Q: What does DFT-LDA give for Li2MgIn (Fm-3m)?
A: The formation energy is -0.29 eV per atom.

Task: estimate the DFT (PBEsol) result for ScBiFe2O6 (R3).
Answer: formation energy -1.76 eV per atom

Task: estimate the PET-OMat-S (machine-learned potential) result for RhCo<sub>3</sub> (#187).
Answer: formation energy 0.04 eV per atom

Q: What does DFT-LDA give for InSe (#62)?
A: The formation energy is -0.39 eV per atom.
In experiments on InSe (rhombohedral, R3m), the formation enthalpy is -118 kJ/mol (298 K).

Q: What does AM05 give for SrFe<sub>2</sub>PbO<sub>6</sub> (#123) (remark: doubtful: it includes the strain energy of another functional's geometry)?
A: The formation energy is -1.66 eV per atom.

Q: What does WC give for W<sub>3</sub>CrO<sub>12</sub> (#75) (remark: doubtful: it includes the strain energy of another functional's geometry)?
A: The formation energy is -1.99 eV per atom.

Task: estimate the DFT-LDA result for Ag2Nb3S6Te (Amm2).
Answer: formation energy -1.07 eV per atom

Task: estimate the DFT (PBEsol) result for Ni<sub>4</sub>AgCoSn<sub>2</sub> (#160).
Answer: formation energy 0.01 eV per atom

Task: estimate the PBE+D3(BJ) result for Pb<sub>4</sub>C<sub>3</sub>Ge (#38).
Answer: formation energy 1.30 eV per atom

Task: estimate the PBE+U result for EuNd<sub>2</sub>Pd<sub>5</sub>Sn<sub>5</sub> (#12).
Answer: formation energy -0.75 eV per atom

Task: estimate the DFT (PBE) result for Fe<sub>3</sub>CoB<sub>2</sub> (#42) (remark: doubtful: it includes the strain energy of another functional's geometry).
Answer: formation energy -0.25 eV per atom

Q: What does DFT (PBEsol) give for Gd<sub>2</sub>MnCoPb<sub>2</sub> (#115)?
A: The formation energy is -0.17 eV per atom.

Q: What does PBE+D3(BJ) give for VReS2Se2 (P3m1, #156)?
A: The formation energy is -0.57 eV per atom.

Task: estimate the MS2 result for PbSnSTe (#38) (remark: doubtful: it includes the strain energy of another functional's geometry).
Answer: formation energy -0.27 eV per atom

Q: What does r2SCAN meta-GGA give for CrFeBSb (#31) (remark: doubtful: it includes the strain energy of another functional's geometry)?
A: The formation energy is 0.28 eV per atom.

Q: What does DFT (PBEsol) give for Mo<sub>6</sub>TiPt (#200)?
A: The formation energy is -0.12 eV per atom.